{"formula": "amorphous InGaZnO4 cooled from the melt at 3 K/ps", "case": "11 O atoms (those within 4 Å of the defect) at interstitial H (charge -1; as H on metal; nearest metals In at 1.8 Å, Ga at 2.7 Å, Zn at 2.9 Å, Ga at 2.9 Å and In at 2.9 Å)", "xc": "r²SCAN", "remark": "not checked against measurements; a learned potential made the glass; usually not the lowest form at this charge; includes a lasting rearrangement of the glass; without the cell's charged background, about 0.2 eV higher per unit of positive charge", "mean initial-state O 1s binding-energy shift (relative to the same atoms without the defect) [eV]": 0.02}